Computed values

| compound | space group | case | theory | remark | result |
|---|---|---|---|---|---|
| hydrogen interstitial defect in amorphous In-W-Zn oxide of metal composition In:W:Zn = 3:1:2 | - | charge +1, as a hydroxyl whose O is bonded to In at 2.10 Å, In at 2.20 Å, In at 2.45 Å, with the next O 1.87 Å from H | r²SCAN | a learned potential made the glass; this method's wavenumbers just missed their lab check | harmonic O-H stretch wavenumber 3639 cm-1; O-H bond length 0.970 Å; Bader charge of H 0.61 e |
| amorphous In-Ga-O with In:Ga = 1:2 | - | O atom (bonded to 3 In and 1 Ga at 2.00 to 2.32 Å), defect-free, quenched sample 7 | LAK on r2SCAN geometries | such values missed their lab check; a learned potential made the glass; the sign means little, as η is near 1 | quadrupole coupling C_Q of ¹⁷O -1.75 MHz |
| surface reaction Si2H6_ad → SiH3SiH2_ad + H_ad on Si-terminated Mo3Si(110) in the presence of 17.7 coadsorbed F per nm² | - | 1.35 nm² cell | r2SCAN+rVV10//rev-vdW-DF2 | the same calculation in rev-vdW-DF2 missed its lab check on clean surfaces' barriers; the surface itself rearranges; the layer rearranges into a higher form than its reference, and a lower one may exist; an adsorbed state may be short-lived | reverse activation barrier from the separately adsorbed products 0.93 eV |
| amorphous In-Ga-O with In:Ga = 1:1 | - | Ga atom (bonded to 4 O; 2.98 Å from the defect) at an O vacancy with one H 4.3 Å away (charge -1; as H on metal; the missing O was bonded to 1 In and 2 Ga; the metals nearest to the vacant site are Ga at 1.6 Å, Ga at 1.7 Å, In at 1.8 Å, Ga at 2.7 Å and Ga at 4.2 Å) | r²SCAN | not checked against measurements; a learned potential made the glass; metals trap two of the electrons, and in HSE06 such forms are almost never as stable as charge +1; without the cell's charged background, about 0.2 eV higher per unit of positive charge; with the core hole its sign may differ | initial-state Ga 1s binding-energy shift (relative to its element's mean in the defect-free film) 0.28 eV; initial-state Ga 1s binding-energy shift (relative to the same atom without the defect) 0.01 eV |
| bare wurtzite ZnO(10-10) | - | recoil ejection of Zn from the surface, kick along the outward normal to the Zn atom, which has 4 Zn-O bonds to the surface and lies 0.84 Å below the highest atom, 1.34 nm² cell at 0 K | PBEsol on r2SCAN geometries | not checked against measurements | frozen-atom removal energy (to take neutral Zn far away with every atom frozen) 7.49 eV |
| Ru on the Si site at the coincidence interface between tetragonal MoSi2(110) and Ta-terminated TaN(0001) in the WC structure | - | one solute atom per 0.71 nm², matched at 4:9 surface cells, rotated by 0.1°, TaN strained by 2.8% and 2.5% | RPBE | the same calculation in r2SCAN missed its lab check; an idealized interface, with no sites tried inside the TaN; the conductor would break within itself first | Rice-Wang change in the work of separation per solute atom (negative if embrittling) (solute on the TaN fracture surface) 0.12 eV |
| reaction MoHCp(CO)3* → MoH(cyclo[CCHCHCHCH])(CO)3* + H* on Mo(110) precovered with 1.7 (Cp) per nm² | - | 1.75 nm² cell | RPBE//rev-vdW-DF2 | the barrier may be too high, as the path starts above the reactants' lowest state | energy of the transition state relative to the gas-phase reactant -0.74 eV |
| hydroxylated (101) face of α-cristobalite SiO2 with 4.9 OH nm⁻² present as single silanols | - | band of the Si-O stretch of OH bonded to Si (mixed with the motion of the slab's own bonds; bend of OH bonded to Si; the higher in wavenumber of 2 such; 2 modes per cell) at the reacting site after the step O-H* + SiMe3(OEt) → O-SiMe2(OEt)* + CH4, 1.6 nm² cell | PBEsol | not checked against measurements; the product may have lower forms | infrared intensity (per cell, field normal to the surface) 10 km/mol |
| TiO2 bulk | I41/amd | etch reaction TiO2(s) + 4 CH3COOH(g) → Ti(CH3COO)4(g) + 2 H2O(g) | rev-vdW-DF2//r2SCAN+rVV10 | only r2SCAN+rVV10 has a lab check's verdict; the last uptake includes an O atom's return to its site | overall reaction energy per atom removed 0.40 eV |
| F-43m InP with [Pb_In] = 1.2×10²¹ cm⁻³ (6.25% of In sites) | - | periodic array of neutral dopants, at the undoped r2SCAN+rVV10 lattice, no spin-orbit coupling | TASK on r2SCAN geometries | not checked against measurements; its carriers are neither clearly free nor bound | calculated mean energy of the majority-spin impurity band in the gap (above the valence band edge) 1.16 eV; calculated bottom of the majority-spin impurity band in the gap (above the valence band edge) 0.84 eV; calculated top of the majority-spin impurity band in the gap (above the valence band edge) 1.23 eV; filling of the majority-spin impurity band in the gap 98 %; share on Pb of the majority-spin impurity band in the gap 28 %; share on Pb's neighbors of the majority-spin impurity band in the gap 51 % |
| extra iron atom in an interstitial position near the (001) Si/SiO2 boundary (atomistic model 2) | - | 1.5 Å into the Si from interface 1, bonded to 4 O at charge +2, bonded to 6 Si at charge -2 | HSE06 | one site in one model; includes a wider rearrangement of the stack; the defect moves or rebonds away from this site; a charge may be bound only by the small cell; includes rebonding | vertical level above valence band of Si (charge 0 to +1) 0.43 eV; relaxation energy after the vertical transition (charge 0 to +1) 0.65 eV; mass-weighted displacement ΔQ between the charge states (+1/0) 16.4 amu^½ Å |
| o-hafnium oxide | Pca21 | Al_Hf–Ta_Hf pair, charge +1, spin 1/2, about C1 symmetry, nucleus: Ta with 7 O at 1.93 to 2.26 Å, part of the defect, 4.19 Å from the atom with the most spin | r2SCAN on HSE06 geometries | transition-metal guests' couplings missed their lab check; the electron may be partly the host's own; the isotropic part lacks core polarization; in a test radical the isotropic part was over 25% off the all-electron value | axial ¹⁸¹Ta hyperfine coupling b (A∥ = a + 2b) 0.39 MHz |
| niobium nitride | P-6m2 | vacancy-mediated Pd diffusion, on Nb's site, paired with a vacancy of Nb | r²SCAN | - | Bader charge of Pd (in the lowest state) 0.10 e; magnetic moment of Pd (in the lowest state) 0 μB; relaxation volume (in the lowest state) -4.1 Å³; shortest Pd-N distance (in the lowest state) 2.36 Å; shortest Pd-Nb distance (in the lowest state) 2.80 Å |
| an extra Au atom in amorphous HfO2 | - | charge +1, mean over cells | r2SCAN+rVV10 on r2SCAN geometries | not checked against measurements; a learned potential made the glass; may be too low, as a lower state was found; a lower path may be missing | barrier to migrate 10 Å from its lowest site 3.12 eV |
| an antiparallel bilayer of H-WTe2 on ZrS2 in AbC BaB stacking | - | sites lettered from the bottom, anions in capitals, strained to a common lattice | LDA | not checked against measurements; rough, as the gap is nearly or fully closed | valence band maximum relative to the vacuum above -5.031 eV; conduction band minimum relative to the vacuum above -5.210 eV |
| vacant O site near the interface of orthorhombic-phase HfO2(100) on amorphous Al2O3 | - | 1.9 Å into the amorphous Al2O3 from interface 2, at a site bonded to 3 Al | HSE06 | one site in one model; a metastable level; not converged with the cell's size; this method missed its lab check | transition level above valence band of orthorhombic HfO2 (+1/0) 3.00 eV; transition level below conduction band of orthorhombic HfO2 (+1/0) 3.03 eV; transition level above valence band of amorphous Al2O3 (+1/0) 2.56 eV; transition level below conduction band of amorphous Al2O3 (+1/0) 2.88 eV |
| cobalt disilicide | Fm-3m | Pd in solid solution, rich limits set by the pure elements or spontaneous vacancies, ignoring other compounds | RPBE on r2SCAN geometries | not checked against measurements; this route is in doubt | equilibrium activation energy of diffusion as an interstitial, from its most stable site (Co-rich) 2.55 eV; equilibrium activation energy of diffusion as an interstitial, from its most stable site (Si-rich) 3.17 eV |
| amorphous In-Ga-Zn oxide (In:Ga:Zn = 2:1:2) | - | H atom (neighbours Zn at 1.69 Å (which has 2 O), In at 1.82 Å (4 O); nearest O at 2.58 and 2.73 Å) at an O vacancy with one H 2.2 Å away (charge -1; as H on metal; the missing O was bonded to 2 In and 1 Zn; the metals nearest to the vacant site are Zn at 1.7 Å, In at 2.0 Å, In at 2.4 Å, Zn at 2.9 Å and Ga at 3.5 Å) | LAK on r2SCAN geometries | such values missed their lab check, which had only other elements; a learned potential made the glass; metals trap two of the electrons, and in HSE06 such forms are almost never as stable as charge +1 | quadrupole coupling C_Q of ²H 0.065 MHz; field-gradient asymmetry η 0.42 |
| slab model of the antipolar orthorhombic Pbca Hf0.5Zr0.5O2 (201) surface (free-standing, 8 cation layers) | - | indexed on a 10.0 × 5.2 × 5.1 Å cell, Hf and Zr in alternate planes, with 6 H2O taken up on each face per 75 Å² cell | r2SCAN on r2SCAN+rVV10 geometries | not checked against measurements; some molecules are loosely bound and turn easily; sensitive to the arrangement of H | magnitude of the difference between its faces' vacuum levels 0.23 eV |
| tetragonal lead titanate | P4mm | Cr_Ti | DD-RSH-CAM | less sure for a partly filled d or f shell; a charge may not be stable; this method missed its lab check | transition level above valence band (+1/0) 0.08 eV |
| the reaction Al(C2H5)3* → Al(C2H5)2* + C2H5* on Al-terminated γ-TiAl(110) precovered with 6.6 C2H5 per nm² | - | 1.37 nm² cell | harmonic transition-state theory on r2SCAN+rVV10//rev-vdW-DF2 | the same calculation in rev-vdW-DF2 missed its lab check on clean surfaces' barriers; the barrier may be too high, as the path starts above the reactants' lowest state; the saddle has no imaginary mode on a rigid slab; the surface itself rearranges; the layer rearranges into a higher form than its reference, and a lower one may exist; may include a further rebuilding of the surface; the slab's lower magnetic state isn't used; may be too fast, as any rise to the separated fragments isn't counted | log10 of the reaction probability per collision from the gas (300 °C, if the layer doesn't block it) -28.9 |
| amorphous Ga-Zn oxide (Ga:Zn = 1:2) | - | O atom (bonded to 4 Zn at 1.94 to 2.04 Å), defect-free, quenched sample 4 | LAK on r2SCAN geometries | such values missed their lab check; a learned potential made the glass | quadrupole coupling C_Q of ¹⁷O -1.57 MHz |
| gaseous Ti(NEt2) | - | name: (diethylamido)titanium | binary-encounter-Bethe (BEB) theory on G0W0 levels//ωB97X-D3(BJ) | not checked against measurements; a ground state's spin is unsure | total electron-impact ionization cross section at 8 eV 0.891 Å²; total electron-impact ionization cross section at 10 eV 2.14 Å²; total electron-impact ionization cross section at 12 eV 3.32 Å²; total electron-impact ionization cross section at 15 eV 5.63 Å²; total electron-impact ionization cross section at 20 eV 9.87 Å²; total electron-impact ionization cross section at 30 eV 15.6 Å² |
| 4H-silicon carbide | - | Al_Si–B_Si pair, in its lowest form at each charge | HSE06 | the pair may not be bound; not checked against measurements | relaxation volume (charge -2, Fermi level at the valence band top) -2.2 Å³; relaxation volume (charge -2, Fermi level at the conduction band bottom) -3.0 Å³; slope of the formation energy with tensile biaxial strain in the (001) plane (charge -2, Fermi level at the valence band top) 122 meV/%; slope of the formation energy with tensile strain under uniaxial stress along [100] (charge -2, Fermi level at the valence band top, minimum over orientations) 44 meV/%; slope of the formation energy with tensile strain under uniaxial stress along [100] (charge -2, Fermi level at the valence band top, maximum over orientations) 53 meV/% |